First-principles data

The reaction CCl4(g) → CCl3* + Cl* (dissociative adsorption; CCl3 goes to the P atom and Cl to the In atom) at two bonded surface atoms (bare In and bare P) on clean InP(111)A-2×2 (1.80 nm² cell) was studied in r²SCAN+rVV10, where its d(C-P) of the new bond, product equals 1.92 angstrom and its d(Cl-In) of the new bond, product equals 2.41 angstrom.